Simulation summary

compound; space group; system; functional; result
HfN₂Zn; I4̄2d, tetragonal; -; PBEsol; average volume per atom 13.3 Å^3/atom
BiRhS; P2₁3, cubic; substitutional Ni impurity at the Rh site (NiRh), Ni doping level: 12.5%; WC; computed E_gap (HOMO-LUMO) 0.000 eV
MgPd₄Sc₂Sn; R3̄m, rhombohedral; -; HSE06; mean density of states in a window of roughly ±0.4 eV centred on EF 0.326 states/eV per atom
Ga₈InZn₆(0001) surface; R3̄, rhombohedral; 9.4 Å thick film; HSEsol; computed band gap 0.00 eV